DFT results

DFT-r2SCAN predicts that Sr$_{2}$Pt$_{4}$Si$_{3}$ [I$\bar{4}$m2] (remark: doubtful: the k-mesh, or the interpolation on it, may be too coarse) has a reflectance (589 nm) of 48.29 %, a n at 589 nm of 2.550 and a k at 589 nm of 2.669.
DFT-r2SCAN gives YAu$_{4}$Li$_{2}$ [I4/mmm] a reflectance (589 nm) of 50.96 %, a n at 589 nm of 2.562, a k at 589 nm of 2.865, a n at 193 nm of 1.085 and a k at 193 nm of 1.807.